DFT results

With DFT-r2SCAN, we obtain for neutral indium on the copper site (site 2 of 2) in InCu4Mn in P63mc (36-atom cell) a mean radial displacement of the defect's first coordination shell (positive outward) of 0.087 Å and a maximum atomic displacement in the host lattice of 0.122 Å. Calculations on a neutral Cu-on-Mn antisite in CuMnSeTe in Cm (32-atom cell) with DFT-PBEsol yield a mean radial displacement of the defect's first coordination shell (positive outward) of -0.073 Å and a maximum atomic displacement in the host lattice of 0.094 Å. Calculations on a neutral oxygen monovacancy (site 1 of 4) in WSn3Cd3O12 in R3 (38-atom cell) with DFT-HSE06 yield a mean radial displacement of the defect's first coordination shell (positive outward) of 0.016 Å and a maximum atomic displacement in the host lattice of 0.533 Å. Calculations on a neutral La-on-Ga antisite (5-fold site) in LaRhGa3 in I4mm (25-atom cell) with DFT-r2SCAN yield a mean radial displacement of the defect's first coordination shell (positive outward) of 0.250 Å and a maximum atomic displacement in the host lattice of 0.375 Å. Calculations on a neutral Au vacancy (site 3 of 3) in Ba2Au4Ga3Sn in P-4m2 (30-atom cell) with DFT-r2SCAN yield a mean radial displacement of the defect's first coordination shell (positive outward) of 0.010 Å and a maximum atomic displacement in the host lattice of 0.250 Å. Calculations on a neutral Ir vacancy in Ti2Fe2IrRhAl2 in P-4m2 (32-atom cell) with DFT-r2SCAN yield a mean radial displacement of the defect's first coordination shell (positive outward) of -0.085 Å and a maximum atomic displacement in the host lattice of 0.130 Å. Calculations on a neutral Ba vacancy in Ba2AuIn3Al4 in P-4m2 (30-atom cell) with DFT-r2SCAN yield a mean radial displacement of the defect's first coordination shell (positive outward) of -0.026 Å and a maximum atomic displacement in the host lattice of 0.117 Å. Calculations on a neutral C vacancy (next to 3 Si and 1 Sn) in SnSi5C2Ge4 in P1 (24-atom cell) with DFT-r2SCAN yield a mean radial displacement of the defect's first coordination shell (positive outward) of -0.137 Å and a maximum atomic displacement in the host lattice of 1.263 Å. Calculations on a neutral As-on-Al antisite (next to 2 As and 2 P) in InAl3P2As2 in P-4m2 (32-atom cell) with DFT-r2SCAN yield a mean radial displacement of the defect's first coordination shell (positive outward) of 0.133 Å and a maximum atomic displacement in the host lattice of 0.140 Å. Calculations on a neutral tungsten monovacancy (next to 3 Ag and 9 Al) in Al8CuAgW2 in P312 (36-atom cell) with DFT-r2SCAN yield a mean radial displacement of the defect's first coordination shell (positive outward) of 0.003 Å and a maximum atomic displacement in the host lattice of 0.284 Å. With DFT-r2SCAN, we obtain for a neutral calcium monovacancy (8-fold site) in Ga3Ca3Si in P-1 (28-atom cell) a mean radial displacement of the defect's first coordination shell (positive outward) of 0.004 Å and a maximum atomic displacement in the host lattice of 0.369 Å. With DFT-r2SCAN, we obtain for a neutral selenium monovacancy (site 1 of 7) in HgCd6Se7 in R3m (42-atom cell) a mean radial displacement of the defect's first coordination shell (positive outward) of -0.325 Å and a maximum atomic displacement in the host lattice of 0.698 Å. With DFT-r2SCAN, we obtain for neutral silicon on the manganese site (next to 9 Mn and 3 Si) in Mn5Si in P-62m (36-atom cell) (remark: doubtful) a mean radial displacement of the defect's first coordination shell (positive outward) of -0.017 Å and a maximum atomic displacement in the host lattice of 0.100 Å. With DFT-r2SCAN, we obtain for neutral cobalt on the silicon site (3-fold site) in Hf3Co2Si4 in C2/m (27-atom cell) a mean radial displacement of the defect's first coordination shell (positive outward) of 0.005 Å and a maximum atomic displacement in the host lattice of 0.082 Å. Calculations on a neutral Sn vacancy in SnGe3 in Pmm2 (32-atom cell) with DFT-r2SCAN yield a mean radial displacement of the defect's first coordination shell (positive outward) of -0.428 Å and a maximum atomic displacement in the host lattice of 0.607 Å. With DFT-r2SCAN, we obtain for a neutral In-on-Al antisite in Li2InAlSe4 in I-42m (40-atom cell) a mean radial displacement of the defect's first coordination shell (positive outward) of 0.189 Å and a maximum atomic displacement in the host lattice of 0.189 Å. Calculations on a neutral Si vacancy in HfMoSi in Pnma (24-atom cell) with DFT-r2SCAN yield a mean radial displacement of the defect's first coordination shell (positive outward) of -0.037 Å and a maximum atomic displacement in the host lattice of 0.075 Å. Calculations on a neutral carbon monovacancy (site 1 of 2) in Hf8C3N3S2 in P-3m1 (48-atom cell) with DFT-r2SCAN yield a mean radial displacement of the defect's first coordination shell (positive outward) of 0.116 Å and a maximum atomic displacement in the host lattice of 0.116 Å. With DFT-r2SCAN, we obtain for a neutral iridium monovacancy (site 1 of 2) in Ir6CrV in P-6m2 (24-atom cell) a mean radial displacement of the defect's first coordination shell (positive outward) of -0.030 Å and a maximum atomic displacement in the host lattice of 0.051 Å. Calculations on a neutral zinc monovacancy (site 1 of 2) in ordered Mg0.25Zn0.75O in I4/mmm (40-atom cell) with DFT-r2SCAN yield a mean radial displacement of the defect's first coordination shell (positive outward) of 0.164 Å and a maximum atomic displacement in the host lattice of 0.170 Å. With DFT-r2SCAN, we obtain for a neutral arsenic monovacancy (next to 2 Ga and 2 In) in Al2GaIn2As5 in I-4m2 (50-atom cell) a mean radial displacement of the defect's first coordination shell (positive outward) of -0.220 Å and a maximum atomic displacement in the host lattice of 0.570 Å. With DFT-PBEsol, we obtain for neutral tellurium on the selenium site (site 2 of 4) in SnPb6Se4Te3 in Cm (42-atom cell) a mean radial displacement of the defect's first coordination shell (positive outward) of 0.105 Å and a maximum atomic displacement in the host lattice of 0.108 Å. With DFT-r2SCAN, we obtain for a neutral molybdenum monovacancy (site 1 of 3) in Ga2MnMo3C2 in P3m1 (32-atom cell) a mean radial displacement of the defect's first coordination shell (positive outward) of -0.020 Å and a maximum atomic displacement in the host lattice of 0.100 Å. Calculations on a neutral titanium monovacancy in Al2Cu3Ti in P63/mmc (48-atom cell) with DFT-r2SCAN yield a mean radial displacement of the defect's first coordination shell (positive outward) of -0.015 Å and a maximum atomic displacement in the host lattice of 0.059 Å.